Experimentally, C (phase not stated) has a band gap of 5.4 eV. lonsdaleite (C) was studied in PBE, where its computed band gap equals 3.35 eV.